Formula  Symmetry  Case  Theory  Remark  Conduction band minimum below the vacuum level [eV]  experiment
MoSeTe  R3m  two-dimensional crystal, 3 layers  LDA  doubtful  5.15  -
(112̄0) lanthanum yttrium oxide surface  P3̄m1  7.5 Å film  LDA  -  1.62  -
Cs2SnBr2I4  Imm2  (110) surface, 20.6 Å film  RPBE  -  5.10  -
(100) copper germanium telluride surface  Imm2  4.3 Å film  r2SCAN  -  4.10  -
BiSbSeTe2  R3m  sheet, 3 layers  HSE06@PBE  doubtful  4.08  -
(112̄0) In₂CS surface  P3m1  3.8 Å film  PBEsol  -  4.08  -
(100) InAgTe₂ surface  P4̄2₁m  14.7 Å film  r2SCAN+D3(BJ)  -  4.23  -
thortveitite (Sc2Si2O7)  C2/m  (110) surface, 5.1 Å film  LDA  -  3.70  -
Ga2AlPAs2  P3m1  (11-20) surface, 5.9 Å film  HSE06@PBE  -  4.73  -
(100) tetragonal zirconium oxide surface  -  3.6 Å film  PBE  -  2.84  ZrO2 (phase not stated): electron affinity = 2.4 eV
ZnInAlO4  R3m  (11-20) surface, 6.6 Å film  PBE  -  4.49  -
(112̄0) In₃NPAs surface  P3m1  6.0 Å film  PBE  -  4.26  -